When Nb2Ti2CN (Pm) is calculated with PET-OMat-S (machine-learned potential), the lowest Γ-point phonon frequency excluding acoustic modes (imaginary reported as negative) is 118.7 cm⁻¹.

When Ta2Nb2AsN3 (Pmm2) (+1.6% biaxial strain in the (001) plane) is calculated with DFT (r2SCAN), the lowest Γ-point phonon frequency excluding acoustic modes (imaginary reported as negative) is 84.52 cm⁻¹.

We ran rVV10 on Ge3S4Te2 (P-3m1) (on the lattice of Hf3S4Te2) and found that its lowest Γ-point phonon frequency excluding acoustic modes (imaginary reported as negative) is -30.66 cm⁻¹.

We ran DFT (PBEsol) on TlTaF6 (Fm-3m) (remark: doubtful: two programs disagree under PBEsol) and found that its lowest Γ-point phonon frequency excluding acoustic modes (imaginary reported as negative) is -28.48 cm⁻¹.